DFT results

Q: What does DFT (LDA) give for rock salt ZnO with Na on 8.33% of the cation sites and Ga on 8.33% of the cation sites (stress-free, one quasi-random Zn40Na4Ga4O48 cell) (remark: the same calculation in r2SCAN+rVV10 missed its lab check)?
A: The energy relative to the wurtzite phase is 115.1 meV per formula unit.

Q: What does DFT (LDA) give for rock salt GaN with Be on 16.7% of the cation sites and Zr on 16.7% of the cation sites (stress-free, one quasi-random Ga32Be8Zr8N48 cell) (remark: the same calculation in r2SCAN+rVV10 missed its lab check)?
A: The energy relative to the wurtzite phase is 526.3 meV per formula unit.

Task: estimate the DFT-PBEsol result for beryllium and zirconium co-doped zinc blende AlN, 4.17 at.% Be and 4.17 at.% Zr on the cation sublattice (zero pressure, one Al$_{44}$Be$_2$Zr$_2$N$_{48}$ SQS) (remark: not checked against measurements).
Answer: energy relative to the wurtzite phase 58.3 meV per formula unit

Task: estimate the DFT (LDA) result for NaCl-type GaN with 8.33% Li and 8.33% Ta substitution on the cation sublattice (zero pressure, one Ga$_{40}$Li$_4$Ta$_4$N$_{48}$ SQS) (remark: the same calculation in r2SCAN+rVV10 missed its lab check).
Answer: energy relative to the wurtzite phase 511.6 meV per formula unit